Simulation summary

Within r2SCAN, Ni2Ga2Al(11-20) surface (P-3m1) (4.0 Å film) is found to have a mean distance to the nearest neighbour of 2.400 Å, a distance between the film's outermost nuclei of 2.119 Å and a shortest distance between two atoms of 2.396 Å.
Ti2TaNbC4(110) surface (P4mm) (11.0 Å film) was studied in r2SCAN, where its mean distance to the nearest neighbour equals 2.113 Å, its distance between the film's outermost nuclei equals 8.926 Å and its shortest distance between two atoms equals 2.049 Å.
CaPd2SiP(100) surface (I4mm) (8.2 Å film) was studied in PBEsol, where its mean distance to the nearest neighbour equals 2.459 Å, its distance between the film's outermost nuclei equals 6.397 Å and its shortest distance between two atoms equals 2.265 Å.
Within r2SCAN, ScPdGa(11-20) surface (P-6m2) (6.5 Å film) is found to have a mean distance to the nearest neighbour of 2.619 Å, a distance between the film's outermost nuclei of 4.783 Å and a shortest distance between two atoms of 2.485 Å.
Within r2SCAN, CaRuNiGa2(100) surface (I-4m2) (4.1 Å film) is found to have a mean distance to the nearest neighbour of 2.488 Å, a distance between the film's outermost nuclei of 2.808 Å and a shortest distance between two atoms of 2.383 Å.
CaScCu2Ge2(11-20) surface (P-3m1) (4.2 Å film) was studied in r2SCAN, where its mean distance to the nearest neighbour equals 2.552 Å, its distance between the film's outermost nuclei equals 2.257 Å and its shortest distance between two atoms equals 2.452 Å.
The (001) surface of V2RhPd2 (I4/mmm) (9.4 Å film) was studied in r2SCAN, where its mean distance to the nearest neighbour equals 2.635 Å, its distance between the film's outermost nuclei equals 7.257 Å and its shortest distance between two atoms equals 2.629 Å.
ordered CdSe0.6Te0.4(010) surface (R3m) (4.4 Å film) was studied in HSE06, where its mean distance to the nearest neighbour equals 2.619 Å, its distance between the film's outermost nuclei equals 2.992 Å and its shortest distance between two atoms equals 2.576 Å.
Within HSE06, Ca2MnO4(010) surface (Pbam) (9.2 Å film) is found to have a mean distance to the nearest neighbour of 1.996 Å, a distance between the film's outermost nuclei of 8.023 Å and a shortest distance between two atoms of 1.850 Å.
Within r2SCAN, the (110) surface of MnP-type WP (Pnma) (4.2 Å film) is found to have a mean distance to the nearest neighbour of 2.404 Å, a distance between the film's outermost nuclei of 4.128 Å and a shortest distance between two atoms of 2.365 Å.
TiVO4(100) surface (I41md) (9.7 Å film) was studied in r2SCAN, where its mean distance to the nearest neighbour equals 1.843 Å, its distance between the film's outermost nuclei equals 9.121 Å and its shortest distance between two atoms equals 1.647 Å.
The (010) surface of CaMg5Pt6 (Cmmm) (6.4 Å film) was studied in r2SCAN, where its mean distance to the nearest neighbour equals 2.708 Å, its distance between the film's outermost nuclei equals 4.682 Å and its shortest distance between two atoms equals 2.633 Å.